Calculated properties

Calculations on tantalum arsenide (Ta$_{2}$As) (space group P4/nmm) with r2SCAN+rVV10 yield a density ρ of 13.82 g/cm3, an energy above the lowest-energy combination of other phases of 73 meV/atom, a cohesive energy per atom of 7.01 eV per atom and a density of states at the Fermi level of 0.47 per eV per atom.
Calculations on rubidium gold bromide (Rb$_{4}$Au$_{3}$Br) (space group Im-3m) with r²SCAN yield a density ρ of 6.00 g/cm3 and an energy above the lowest-energy combination of other phases of 32 meV/atom.
With r²SCAN, we obtain for the Na-Ba-Cd compound Na$_{2}$BaCd$_{4}$ (space group I4/mmm) a density ρ of 5.43 g/cm3, an energy above the lowest-energy combination of other phases of -3 meV/atom, a cohesive energy per atom of 1.44 eV per atom and a density of states at the Fermi level of 0.42 per eV per atom.
With Meep, on r2SCAN+U with the gap of HSE06, we obtain for bismuth molybdenum oxide (Bi$_{2}$MoO$_{6}$) (space group Pca2$_{1}$) an ER of the wire-grid polarizer (WGP) at 248 nm of 27.1 dB and a wire-grid transmission for the passed polarisation at 248 nm of 41 %.
Calculations on Zr$_{7}$TiNb$_{8}$O$_{24}$N$_{8}$ (space group P1) with HSE06 yield a formation energy of -2.67 eV per atom.
With r²SCAN, we obtain for TiAlB4 (space group P6/mmm) a magnetic moment of 0.00 μB per atom.
Calculations on magnesium indium nitride (MgIn$_{2}$N$_{2}$) (space group R-3m) with r2SCAN+rVV10 yield a bulk modulus K of 118 GPa.
With HSE06, we obtain for cesium iridium telluride (CsIr$_{3}$Te$_{8}$) (space group C2/m) a calculated E$_{gap}$ of 0.00 eV.
With r2SCAN+rVV10, we obtain for the (101) surface of LiIn3AlAs3Se2 (space group Imm2) a surface energy of 0.74 J m-2.
With r²SCAN, we obtain for LaTa3O6 (space group P63/mcm) a formation energy of -2.96 eV per atom.
With DD-RSH-CAM, we obtain for orthorhombic perovskite NaMgH$_{3}$ a calculated E$_{gap}$ of 6.00 eV.
Calculations on lithium platinum germanide (Li$_{2}$PtGe$_{2}$) (space group R-3m) with PBEsol yield a formation energy of -0.51 eV per atom.